First-principles data

Crystal, Space group, Case, Method, Remark, Energy relative to the Cm order with 46% unlike pairs [meV/atom]
In2GaAlP4, P1, P1 order with 50% unlike pairs, HSE06 hybrid DFT, doubtful: it includes the strain energy of another functional's geometry, -8.520
InGaAl2Sb4, P1, P1 order with 54% unlike pairs, DFT (PBE), doubtful: it includes the strain energy of another functional's geometry, 3.690